We ran r²SCAN on one Cl atom captured by the N monovacancy in NNb in P-6m2, hexagonal (Cl coordination: 6 Nb + 8 N) and found that its Cl vibrational energy ħω (lowest of three modes, frozen host lattice) is 52 meV, its energy quantum of the second-highest of the three localised chlorine vibrations with the host held fixed is 52 meV and its vibrational quantum hν of Cl in a rigid host (stiffest of three modes) is 54 meV.